{"formula": "La2Cu5Al5", "sg": "Pmmm", "xc": "r²SCAN", "unscreened free-electron (Drude) plasma energy [eV]": 4.45, "minimum unscreened ħω_p over polarizations [eV]": 4.17, "lowest-energy plasmon [eV]": 14.02, "plasmonic quality factor −ε1/ε2 at 633 nm": 0.08, "solar-weighted absorptance of an optically thick sample [%]": 41, "fraction of daylight transmitted by a 10-nm-thick film [%]": 19}
{"formula": "Zr4ON", "sg": "C2/c, #15", "xc": "r²SCAN", "unscreened free-electron (Drude) plasma energy [eV]": 3.28, "minimum unscreened ħω_p over polarizations [eV]": 2.44, "lowest-energy plasmon [eV]": 15.43, "plasmonic quality factor −ε1/ε2 at 633 nm": 0.02, "solar-weighted absorptance of an optically thick sample [%]": 42, "fraction of daylight transmitted by a 10-nm-thick film [%]": 25}
{"formula": "ZrWRh6", "sg": "P4/mmm, #123", "xc": "r²SCAN", "unscreened free-electron (Drude) plasma energy [eV]": 5.44, "lowest-energy plasmon [eV]": 9.97, "solar-weighted absorptance of an optically thick sample [%]": 35, "fraction of daylight transmitted by a 10-nm-thick film [%]": 10, "spectral width of the indefinite-permittivity range [eV]": 0.00, "⟨ε2^inter⟩ (800–2500 nm)": 40}
{"formula": "Mg2Au5Ge", "sg": "Cmmm, #65", "xc": "r²SCAN", "unscreened free-electron (Drude) plasma energy [eV]": 6.93, "minimum unscreened ħω_p over polarizations [eV]": 6.27, "plasmonic quality factor −ε1/ε2 at 633 nm": 1.3, "solar-weighted absorptance of an optically thick sample [%]": 21, "fraction of daylight transmitted by a 10-nm-thick film [%]": 23, "spectral width of the indefinite-permittivity range [eV]": 0.00}
{"formula": "La2MgGe2", "sg": "P4/mbm, #127", "xc": "r²SCAN", "unscreened free-electron (Drude) plasma energy [eV]": 2.27, "minimum unscreened ħω_p over polarizations [eV]": 2.13, "lowest-energy plasmon [eV]": 13.45, "solar-weighted absorptance of an optically thick sample [%]": 52, "fraction of daylight transmitted by a 10-nm-thick film [%]": 21, "spectral width of the indefinite-permittivity range [eV]": 0.00}
{"formula": "VFe6Rh", "sg": "P4/mmm", "xc": "r²SCAN", "unscreened free-electron (Drude) plasma energy [eV]": 4.79, "minimum unscreened ħω_p over polarizations [eV]": 4.42, "lowest-energy plasmon [eV]": 9.04, "solar-weighted absorptance of an optically thick sample [%]": 39, "fraction of daylight transmitted by a 10-nm-thick film [%]": 17, "spectral width of the indefinite-permittivity range [eV]": 0.00}
{"formula": "CaMgPd5P2", "sg": "P4/mmm, #123", "xc": "r²SCAN", "unscreened free-electron (Drude) plasma energy [eV]": 3.21, "minimum unscreened ħω_p over polarizations [eV]": 3.12, "lowest-energy plasmon [eV]": 13.40, "plasmonic quality factor −ε1/ε2 at 633 nm": 0.48, "solar-weighted absorptance of an optically thick sample [%]": 38, "fraction of daylight transmitted by a 10-nm-thick film [%]": 24}
{"formula": "Sr2YPdO6", "sg": "Fm-3m, #225", "xc": "r²SCAN", "unscreened free-electron (Drude) plasma energy [eV]": 1.79, "lowest-energy plasmon [eV]": 0.84, "width of the transparency window above the plasmon [eV]": 0.45, "solar-weighted absorptance of an optically thick sample [%]": 82, "fraction of daylight transmitted by a 10-nm-thick film [%]": 93, "⟨ε2^inter⟩ (800–2500 nm)": 0.74}
{"formula": "Sc3MoRu4", "sg": "R-3m", "xc": "r²SCAN", "unscreened free-electron (Drude) plasma energy [eV]": 4.42, "lowest-energy plasmon [eV]": 11.27, "solar-weighted absorptance of an optically thick sample [%]": 41, "fraction of daylight transmitted by a 10-nm-thick film [%]": 14, "spectral width of the indefinite-permittivity range [eV]": 0.00, "⟨ε2^inter⟩ (800–2500 nm)": 28}
{"formula": "Sc2Pd4Zn3", "sg": "C2/m", "xc": "r²SCAN", "unscreened free-electron (Drude) plasma energy [eV]": 4.14, "minimum unscreened ħω_p over polarizations [eV]": 3.32, "lowest-energy plasmon [eV]": 12.15, "plasmonic quality factor −ε1/ε2 at 633 nm": 0.37, "solar-weighted absorptance of an optically thick sample [%]": 39, "fraction of daylight transmitted by a 10-nm-thick film [%]": 31}
{"formula": "ThIr5", "sg": "P6/mmm", "xc": "r²SCAN", "unscreened free-electron (Drude) plasma energy [eV]": 4.95, "minimum unscreened ħω_p over polarizations [eV]": 4.43, "lowest-energy plasmon [eV]": 10.70, "plasmonic quality factor −ε1/ε2 at 633 nm": 0.67, "solar-weighted absorptance of an optically thick sample [%]": 31, "fraction of daylight transmitted by a 10-nm-thick film [%]": 21}
{"formula": "Y2TiMnSi2", "sg": "P-4m2, #115", "xc": "r²SCAN", "unscreened free-electron (Drude) plasma energy [eV]": 2.10, "minimum unscreened ħω_p over polarizations [eV]": 1.38, "lowest-energy plasmon [eV]": 15.40, "solar-weighted absorptance of an optically thick sample [%]": 53, "fraction of daylight transmitted by a 10-nm-thick film [%]": 29, "spectral width of the indefinite-permittivity range [eV]": 0.00}
{"formula": "CaMg2Ag2Sn2", "sg": "R-3m, #166", "xc": "r²SCAN", "unscreened free-electron (Drude) plasma energy [eV]": 4.07, "minimum unscreened ħω_p over polarizations [eV]": 3.61, "lowest-energy plasmon [eV]": 11.40, "solar-weighted absorptance of an optically thick sample [%]": 50, "fraction of daylight transmitted by a 10-nm-thick film [%]": 23, "spectral width of the indefinite-permittivity range [eV]": 0.00}
{"formula": "Na2Sr2Zn", "sg": "I4/mmm", "xc": "r²SCAN", "unscreened free-electron (Drude) plasma energy [eV]": 3.30, "minimum unscreened ħω_p over polarizations [eV]": 3.08, "lowest-energy plasmon [eV]": 6.92, "plasmonic quality factor −ε1/ε2 at 633 nm": 2.1, "solar-weighted absorptance of an optically thick sample [%]": 25, "fraction of daylight transmitted by a 10-nm-thick film [%]": 64}
{"formula": "MgRhCuIn", "sg": "F-43m, #216", "xc": "r²SCAN", "unscreened free-electron (Drude) plasma energy [eV]": 7.08, "lowest-energy plasmon [eV]": 12.68, "plasmonic quality factor −ε1/ε2 at 633 nm": 0.60, "solar-weighted absorptance of an optically thick sample [%]": 32, "fraction of daylight transmitted by a 10-nm-thick film [%]": 48, "⟨ε2^inter⟩ (800–2500 nm)": 13}
{"formula": "SrRhGe", "sg": "P213", "xc": "r²SCAN", "unscreened free-electron (Drude) plasma energy [eV]": 3.53, "lowest-energy plasmon [eV]": 11.66, "plasmonic quality factor −ε1/ε2 at 633 nm": 0.09, "solar-weighted absorptance of an optically thick sample [%]": 47, "fraction of daylight transmitted by a 10-nm-thick film [%]": 29, "⟨ε2^inter⟩ (800–2500 nm)": 17}
{"formula": "BaMg2Ir2", "sg": "I4/mmm", "xc": "r²SCAN", "unscreened free-electron (Drude) plasma energy [eV]": 1.73, "minimum unscreened ħω_p over polarizations [eV]": 1.15, "lowest-energy plasmon [eV]": 10.47, "solar-weighted absorptance of an optically thick sample [%]": 46, "fraction of daylight transmitted by a 10-nm-thick film [%]": 19, "spectral width of the indefinite-permittivity range [eV]": 0.00}
{"formula": "Fe3Al2Si4", "sg": "Cmcm, #63", "xc": "r²SCAN", "unscreened free-electron (Drude) plasma energy [eV]": 3.20, "minimum unscreened ħω_p over polarizations [eV]": 1.05, "lowest-energy plasmon [eV]": 21.20, "solar-weighted absorptance of an optically thick sample [%]": 55, "fraction of daylight transmitted by a 10-nm-thick film [%]": 29, "spectral width of the indefinite-permittivity range [eV]": 0.71}
{"formula": "Fe3Al", "sg": "Immm, #71", "xc": "r²SCAN", "unscreened free-electron (Drude) plasma energy [eV]": 5.84, "minimum unscreened ħω_p over polarizations [eV]": 5.56, "lowest-energy plasmon [eV]": 17.41, "plasmonic quality factor −ε1/ε2 at 633 nm": 0.16, "solar-weighted absorptance of an optically thick sample [%]": 38, "fraction of daylight transmitted by a 10-nm-thick film [%]": 27}
{"formula": "HfAg4Zn5", "sg": "P4/mmm, #123", "xc": "r²SCAN", "unscreened free-electron (Drude) plasma energy [eV]": 6.46, "minimum unscreened ħω_p over polarizations [eV]": 5.53, "lowest-energy plasmon [eV]": 12.23, "plasmonic quality factor −ε1/ε2 at 633 nm": 1.9, "solar-weighted absorptance of an optically thick sample [%]": 25, "fraction of daylight transmitted by a 10-nm-thick film [%]": 42}
{"formula": "Dy2Au2Sn", "sg": "P42/mnm, #136", "xc": "r²SCAN", "unscreened free-electron (Drude) plasma energy [eV]": 3.46, "minimum unscreened ħω_p over polarizations [eV]": 2.86, "lowest-energy plasmon [eV]": 13.67, "solar-weighted absorptance of an optically thick sample [%]": 38, "fraction of daylight transmitted by a 10-nm-thick film [%]": 20, "spectral width of the indefinite-permittivity range [eV]": 0.00}
{"formula": "CaRh3O4", "sg": "Pm-3n, #223", "xc": "r²SCAN", "unscreened free-electron (Drude) plasma energy [eV]": 3.62, "solar-weighted absorptance of an optically thick sample [%]": 51, "fraction of daylight transmitted by a 10-nm-thick film [%]": 54, "⟨ε2^inter⟩ (800–2500 nm)": 14}
{"formula": "Ba8Au3In2", "sg": "Cmmm, #65", "xc": "r²SCAN", "unscreened free-electron (Drude) plasma energy [eV]": 2.42, "minimum unscreened ħω_p over polarizations [eV]": 1.99, "lowest-energy plasmon [eV]": 8.54, "plasmonic quality factor −ε1/ε2 at 633 nm": 0.28, "solar-weighted absorptance of an optically thick sample [%]": 50, "fraction of daylight transmitted by a 10-nm-thick film [%]": 52}
{"formula": "Pt5ZnGe", "sg": "P4/mmm, #123", "xc": "r²SCAN", "unscreened free-electron (Drude) plasma energy [eV]": 5.32, "minimum unscreened ħω_p over polarizations [eV]": 4.93, "lowest-energy plasmon [eV]": 21.63, "plasmonic quality factor −ε1/ε2 at 633 nm": 0.14, "solar-weighted absorptance of an optically thick sample [%]": 34, "fraction of daylight transmitted by a 10-nm-thick film [%]": 16}
{"formula": "MgPtZn4", "sg": "F-43m, #216", "xc": "r²SCAN", "unscreened free-electron (Drude) plasma energy [eV]": 2.16, "lowest-energy plasmon [eV]": 13.74, "onset of interband transitions [eV]": 0.79, "solar-weighted absorptance of an optically thick sample [%]": 43, "fraction of daylight transmitted by a 10-nm-thick film [%]": 11, "⟨ε2^inter⟩ (800–2500 nm)": 9.6}
{"formula": "Sr2Pt", "sg": "Pnnm, #58", "xc": "r²SCAN", "unscreened free-electron (Drude) plasma energy [eV]": 1.60, "minimum unscreened ħω_p over polarizations [eV]": 1.52, "lowest-energy plasmon [eV]": 7.02, "plasmonic quality factor −ε1/ε2 at 633 nm": 0.63, "solar-weighted absorptance of an optically thick sample [%]": 50, "fraction of daylight transmitted by a 10-nm-thick film [%]": 50}
{"formula": "La4Ir2Au5", "sg": "P2/m, #10", "xc": "r²SCAN", "unscreened free-electron (Drude) plasma energy [eV]": 2.74, "minimum unscreened ħω_p over polarizations [eV]": 2.08, "lowest-energy plasmon [eV]": 12.26, "plasmonic quality factor −ε1/ε2 at 633 nm": 0.01, "solar-weighted absorptance of an optically thick sample [%]": 46, "fraction of daylight transmitted by a 10-nm-thick film [%]": 29}
{"formula": "SrCa", "sg": "P4/mmm, #123", "xc": "r²SCAN", "unscreened free-electron (Drude) plasma energy [eV]": 3.73, "minimum unscreened ħω_p over polarizations [eV]": 3.65, "lowest-energy plasmon [eV]": 4.10, "width of the transparency window above the plasmon [eV]": 0.00, "plasmonic quality factor −ε1/ε2 at 633 nm": 2.1, "solar-weighted absorptance of an optically thick sample [%]": 27}
{"formula": "Tb2Ni3Si5", "sg": "Ibam, #72", "xc": "r²SCAN", "unscreened free-electron (Drude) plasma energy [eV]": 3.36, "minimum unscreened ħω_p over polarizations [eV]": 2.65, "lowest-energy plasmon [eV]": 18.00, "solar-weighted absorptance of an optically thick sample [%]": 45, "fraction of daylight transmitted by a 10-nm-thick film [%]": 25, "spectral width of the indefinite-permittivity range [eV]": 0.00}
{"formula": "Mg2RhZn3", "sg": "R-3m, #166", "xc": "r²SCAN", "unscreened free-electron (Drude) plasma energy [eV]": 5.05, "lowest-energy plasmon [eV]": 13.24, "plasmonic quality factor −ε1/ε2 at 633 nm": 0.21, "solar-weighted absorptance of an optically thick sample [%]": 39, "fraction of daylight transmitted by a 10-nm-thick film [%]": 25, "spectral width of the indefinite-permittivity range [eV]": 0.00}
{"formula": "Sc2PdGa2", "sg": "P4/mbm, #127", "xc": "r²SCAN", "unscreened free-electron (Drude) plasma energy [eV]": 3.46, "minimum unscreened ħω_p over polarizations [eV]": 2.67, "lowest-energy plasmon [eV]": 14.08, "solar-weighted absorptance of an optically thick sample [%]": 45, "fraction of daylight transmitted by a 10-nm-thick film [%]": 24, "spectral width of the indefinite-permittivity range [eV]": 0.00}
{"formula": "TiVMoRh", "sg": "P4mm, #99", "xc": "r²SCAN", "unscreened free-electron (Drude) plasma energy [eV]": 2.90, "minimum unscreened ħω_p over polarizations [eV]": 2.54, "lowest-energy plasmon [eV]": 11.12, "plasmonic quality factor −ε1/ε2 at 633 nm": 0.30, "solar-weighted absorptance of an optically thick sample [%]": 34, "fraction of daylight transmitted by a 10-nm-thick film [%]": 14}